{"formula": "cesium hexafluoroiodate(V)", "sg": "R-3, rhombohedral", "case": "(11-20) facet, 16.2 Å thick film", "xc": "HLE16", "ionization energy [eV]": 9.98}
{"formula": "KF", "sg": "Pm-3m", "case": "(110) surface, 6.7 Å film", "xc": "r2SCAN", "ionization energy [eV]": 5.76, "experiment": "KF (Fm-3m): ionisation energy = 10.44 eV (photoelectric threshold)"}
{"formula": "Bi2Ge2Se5", "sg": "Cm, monoclinic", "case": "(010) facet, 11.5 Å thick film", "xc": "TM", "ionization energy [eV]": 4.65}
{"formula": "InGeI3", "sg": "Cmcm", "case": "(110) surface, 12.4 Å film", "xc": "PBEsol", "ionization energy [eV]": 5.51}
{"formula": "ordered In0.2Al0.8N", "sg": "I-4, tetragonal", "case": "(100) facet, 7.1 Å thick film", "xc": "LDA", "ionization energy [eV]": 6.05}
{"formula": "AsIn4N3", "sg": "P3m1, trigonal", "case": "(11-20) facet, 3.7 Å thick film", "xc": "PBEsol", "ionization energy [eV]": 5.36}
{"formula": "KPSe5Ti", "sg": "C2/m, monoclinic", "case": "(001) facet, 13.1 Å thick film", "xc": "LDA", "ionization energy [eV]": 5.64}
{"formula": "AlAs2Ga3N2", "sg": "Cm, monoclinic", "case": "(010) facet, 5.3 Å thick film", "xc": "LDA", "ionization energy [eV]": 5.19}
{"formula": "Ga2Al3As3Sb2", "sg": "Imm2", "case": "(100) surface, 4.1 Å film", "xc": "MS-B86bl", "ionization energy [eV]": 4.95}
{"formula": "SnGe2", "sg": "Imma", "case": "(001) surface, 12.0 Å film, hydrogen-capped", "xc": "HSEsol", "remark": "doubtful: this k-mesh is coarse for a metal", "ionization energy [eV]": 4.53}
{"formula": "As2CdNa4", "sg": "R-3m, rhombohedral", "case": "(11-20) facet, 5.1 Å thick film", "xc": "HSE06", "ionization energy [eV]": 3.44}
{"formula": "indium(III) antimonide", "sg": "P42/mnm, tetragonal", "case": "(001) facet, 11.6 Å thick film", "xc": "r2SCAN", "ionization energy [eV]": 4.74, "experiment": "InSb (F-43m): ionisation energy = 4.77 eV (photothreshold)"}
{"formula": "Cs2PdSb2", "sg": "Cmcm, orthorhombic", "case": "(010) facet, 15.1 Å thick film", "xc": "LAK", "ionization energy [eV]": 2.36}
{"formula": "Br2HK", "sg": "P63/mmc, hexagonal", "case": "(11-20) facet, 5.1 Å thick film", "xc": "vdW-DF-cx", "ionization energy [eV]": 6.75}
{"formula": "Cs2F4V", "sg": "I4/mmm, tetragonal", "case": "(001) facet, 14.6 Å thick film", "xc": "r2SCAN", "remark": "not the ground state", "ionization energy [eV]": 0.94}
{"formula": "S2Se4Zr3", "case": "Va_Zr (q = 0) defect (next to 4 S and 2 Se) in a sheet, 27 atoms/cell", "xc": "HISS", "remark": "doubtful", "ionization energy [eV]": 7.11}
{"formula": "HfSSe", "sg": "C2/m, monoclinic", "case": "two-dimensional structure, 5L", "xc": "HISS", "ionization energy [eV]": 6.75}
{"formula": "ScTeI", "sg": "P3m1", "case": "sheet, 4 layers", "xc": "r2SCAN+D3(BJ)", "remark": "doubtful", "ionization energy [eV]": 3.63}
{"formula": "CsCuF3", "sg": "P4/mbm, tetragonal", "case": "(101) facet, 10.0 Å thick film", "xc": "PBEsol", "remark": "doubtful", "ionization energy [eV]": 5.75}
{"formula": "ordered CdSe0.5Te0.5", "sg": "Cm, monoclinic", "case": "(010) facet, 8.9 Å thick film", "xc": "PBEsol", "ionization energy [eV]": 5.52}
{"formula": "Al2As4In3P", "sg": "Imm2, orthorhombic", "case": "(100) facet, 8.3 Å thick film", "xc": "r2SCAN+D3(BJ)", "ionization energy [eV]": 5.31}
{"formula": "gadolinium pyrogermanate", "sg": "C2/m, monoclinic", "case": "(110) facet, 5.5 Å thick film", "xc": "PBEsol", "ionization energy [eV]": 6.33}
{"formula": "O5RuW", "sg": "Amm2, orthorhombic", "case": "(110) facet, 4.0 Å thick film", "xc": "HSE06", "remark": "doubtful: the run may have ended in a false, metastable or unconverged electronic or spin state", "ionization energy [eV]": 7.58}
{"formula": "Bi2SnZn", "sg": "I-42d, tetragonal", "case": "(110) facet, 4.6 Å thick film", "xc": "SG4", "ionization energy [eV]": 4.31}